First-principles data

According to PBEsol, Fe$_4$ZnGaN$_2$ (P-6m2) (remark: doubtful: it relaxed to a cell whose proportions differ from the given one's by over 8%) has a density of electronic states g(E) within roughly 0.2 eV on either side of the Fermi level of 0.707 states/eV per atom, a spin polarisation in the vicinity of the Fermi level of -27.71 %, a G$_{VRH}$ of 82.59 GPa, a Hill-averaged Young's modulus of 216.5 GPa, an elastic constant C$_{11}$ of 308.5 GPa and an elastic constant C$_{12}$ of 137.8 GPa.
According to TM, Zr$_2$BiN (P6$_3$/mmc) (on the lattice of Zr2InN) has a density of electronic states g(E) within roughly 0.2 eV on either side of the Fermi level of 0.524 states/eV per atom.
According to WC, Ba$_2$Pd$_4$AuSb$_3$ (P-4m2) has a density of electronic states g(E) within roughly 0.2 eV on either side of the Fermi level of 0.505 states/eV per atom.
At the PBEsol level, Mg2YWO6 (R3) shows a density of electronic states g(E) within roughly 0.2 eV on either side of the Fermi level of 0.729 states/eV per atom.
At the HSE06 level, Ta$_2$W$_7$ (P-3m1) shows a density of electronic states g(E) within roughly 0.2 eV on either side of the Fermi level of 0.265 states/eV per atom.
According to HSE06, CoAuCu$_3$In (P3m1) (on the lattice of PdAuCu3In) has a density of electronic states g(E) within roughly 0.2 eV on either side of the Fermi level of 0.282 states/eV per atom, a spin polarisation in the vicinity of the Fermi level of -11.87 % and a maximum site-projected spin moment of 2.025 μB.
According to optB86b-vdW, RhCo6Pt (P-6m2) has a density of electronic states g(E) within roughly 0.2 eV on either side of the Fermi level of 0.832 states/eV per atom, a spin polarisation in the vicinity of the Fermi level of -41.76 % and a maximum site-projected spin moment of 1.722 μB.
At the PBEsol level, Ti$_4$CrMoNi$_2$ (P4/mmm) shows a density of electronic states g(E) within roughly 0.2 eV on either side of the Fermi level of 0.929 states/eV per atom, a G$_{VRH}$ of 60.31 GPa, a Hill-averaged Young's modulus of 162.5 GPa, an elastic constant C$_{11}$ of 264.4 GPa, an elastic constant C$_{12}$ of 156.8 GPa and an elastic constant C$_{13}$ of 116.5 GPa.
At the PBEsol level, Zr$_3$NiGa$_2$Al$_3$ (P-62m) shows a density of electronic states g(E) within roughly 0.2 eV on either side of the Fermi level of 0.743 states/eV per atom.
According to PBEsol, TiFe$_4$In (F-43m) (remark: doubtful) has a density of electronic states g(E) within roughly 0.2 eV on either side of the Fermi level of 0.690 states/eV per atom, a spin polarisation in the vicinity of the Fermi level of 6.95 %, a G$_{VRH}$ of 88.83 GPa, a Hill-averaged Young's modulus of 228.5 GPa, an elastic constant C$_{11}$ of 278.4 GPa and an elastic constant C$_{12}$ of 127.8 GPa.
At the AM05 level, NpAu$_2$Ge$_2$ (I4/mmm) (remark: not the ground state) shows a density of electronic states g(E) within roughly 0.2 eV on either side of the Fermi level of 2.225 states/eV per atom, a spin polarisation in the vicinity of the Fermi level of 88.37 % and a maximum site-projected spin moment of 3.882 μB.
According to BEEF-vdW, niobium carbide (P-6m2) (+1.6% uniaxial strain along [0001], other dimensions held) has a density of electronic states g(E) within roughly 0.2 eV on either side of the Fermi level of 0.863 states/eV per atom, an average electron speed at the Fermi level of 3.503 10⁵ m/s, a strain energy per atom of 5.845 meV atom⁻¹ and an axial stress under uniaxial loading (tensile positive) of 10.19 GPa.
According to r²SCAN, Fe$_2$CoPd (I4/mmm) (on the lattice of Fe2CoNi) has a density of electronic states g(E) within roughly 0.2 eV on either side of the Fermi level of 0.694 states/eV per atom, an average electron speed at the Fermi level of 4.066 10⁵ m/s, a spin polarisation in the vicinity of the Fermi level of -66.47 % and a maximum site-projected spin moment of 2.842 μB.
At the PBEsol level, HfZr (P-6m2) shows a density of electronic states g(E) within roughly 0.2 eV on either side of the Fermi level of 0.977 states/eV per atom and an average electron speed at the Fermi level of 2.986 10⁵ m/s.
According to r²SCAN, FeCoPt$_5$ (R3m) has a density of electronic states g(E) within roughly 0.2 eV on either side of the Fermi level of 0.818 states/eV per atom, a spin polarisation in the vicinity of the Fermi level of -30.64 % and a maximum site-projected spin moment of 3.210 μB.
At the r2SCAN+rVV10 level, MnFe$_2$Ge$_3$ (Cmmm) shows a density of electronic states g(E) within roughly 0.2 eV on either side of the Fermi level of 0.502 states/eV per atom, a spin polarisation in the vicinity of the Fermi level of 29.82 % and a maximum site-projected spin moment of 2.688 μB.
According to PBEsol, WTa$_4$C$_5$ (R3m) has a density of electronic states g(E) within roughly 0.2 eV on either side of the Fermi level of 0.446 states/eV per atom.
At the mBEEF level, GeSc$_2$Se$_2$Te$_2$ (R-3m) shows a density of electronic states g(E) within roughly 0.2 eV on either side of the Fermi level of 0.703 states/eV per atom.
At the vdW-DF-cx level, Ta2IrCo3Ni2 (Cmmm) shows a density of electronic states g(E) within roughly 0.2 eV on either side of the Fermi level of 0.677 states/eV per atom, a spin polarisation in the vicinity of the Fermi level of -41.97 % and a maximum site-projected spin moment of 0.421 μB.
At the HSE06 level, Ni$_3$HgAl$_2$ (P4/mmm) shows a density of electronic states g(E) within roughly 0.2 eV on either side of the Fermi level of 0.294 states/eV per atom.
At the r2SCAN+rVV10 level, Ti$_5$Ru$_4$Al (P4/mmm) shows a density of electronic states g(E) within roughly 0.2 eV on either side of the Fermi level of 0.486 states/eV per atom.
At the r²SCAN level, TaCo5 (P-62m) (on the lattice of TaCu5) shows a density of electronic states g(E) within roughly 0.2 eV on either side of the Fermi level of 1.103 states/eV per atom, a spin polarisation in the vicinity of the Fermi level of -49.01 % and a maximum site-projected spin moment of 1.702 μB.
According to vdW-DF2, K$_3$RhO$_4$ (I4/mmm) has a density of electronic states g(E) within roughly 0.2 eV on either side of the Fermi level of 0.507 states/eV per atom, a spin polarisation in the vicinity of the Fermi level of 98.40 % and a maximum site-projected spin moment of 0.920 μB.
At the HSE06 level, Zn4N (Pm-3m) shows a density of electronic states g(E) within roughly 0.2 eV on either side of the Fermi level of 0.245 states/eV per atom.
At the r²SCAN level, HfZrTaTe$_6$ (P3m1) shows a density of electronic states g(E) within roughly 0.2 eV on either side of the Fermi level of 0.399 states/eV per atom.
At the AM05 level, Sc2TaCo (Imm2) (+2% biaxial strain in the (010) plane, other dimensions held) shows a density of electronic states g(E) within roughly 0.2 eV on either side of the Fermi level of 0.956 states/eV per atom and an average electron speed at the Fermi level of 2.463 10⁵ m/s.
At the PBEsol level, Fe$_2$ZnSi (P4/mmm) (+4.5% uniaxial strain along [001]) shows a density of electronic states g(E) within roughly 0.2 eV on either side of the Fermi level of 1.004 states/eV per atom, an average electron speed at the Fermi level of 2.639 10⁵ m/s, a spin polarisation in the vicinity of the Fermi level of -59.65 %, a maximum site-projected spin moment of 0.744 μB, an E$_{MCA}$ (positive: easy axis, negative: easy plane) of 0.037 meV atom⁻¹ and a magneto-crystalline anisotropy energy (MAE) per volume (positive values favour an easy axis) of 0.537 MJ/m³.
According to N12, B20 chromium monogermanide (P2$_1$3) (+0.75% uniaxial strain along [111]) has a density of electronic states g(E) within roughly 0.2 eV on either side of the Fermi level of 1.063 states/eV per atom, a spin polarisation in the vicinity of the Fermi level of 26.43 % and a maximum site-projected spin moment of 0.743 μB.
At the HSE06 level, molybdenum diarsenide (Cmc2$_1$) (at 12 GPa) shows a density of electronic states g(E) within roughly 0.2 eV on either side of the Fermi level of 0.085 states/eV per atom.
At the r²SCAN level, Ag2Cu4Al (Imm2) shows a density of electronic states g(E) within roughly 0.2 eV on either side of the Fermi level of 0.270 states/eV per atom.
According to r²SCAN, PdPtNi4B2 (Amm2) (+1.6% biaxial strain in the (001) plane) has a density of electronic states g(E) within roughly 0.2 eV on either side of the Fermi level of 0.642 states/eV per atom, a strain energy per atom of 4.699 meV atom⁻¹ and a mean in-plane stress σ$_∥$ (positive = tensile) of 4.527 GPa.
At the r²SCAN level, cubic titanium carbide shows a density of electronic states g(E) within roughly 0.2 eV on either side of the Fermi level of 0.127 states/eV per atom.